DFT results

Q: What does HISS give for Rh on Si's site in β-Si3N4 (space group P63/m) (net spin 1 μB at charge 0 and 2 μB at charge -1) (remark: the carrier changes its orbital on the way; such barriers missed their lab check, and real ones can be far lower)?
A: The Marcus capture barrier (hole capture at charge -1) is 0.79 eV.

Task: estimate the r2SCAN+rVV10 result for the reaction CBr4(g) → CBr3* + Br* (dissociative adsorption; CBr3 goes to the In atom and Br to the P atom) at the two atoms of one dimer (bare In and bare P) on bare InP(001)(2×4) mixed-dimer surface (2.77 nm² cell).
Answer: zero-point correction to the activation barrier (from the adsorbed state) -0.01 eV, zero-point correction to the transition-state energy (relative to the separated reactants) -0.01 eV, zero-point correction to the adsorption energy before reaction 0.00 eV and zero-point correction to the reaction energy (from the separated reactants to the product) 0.00 eV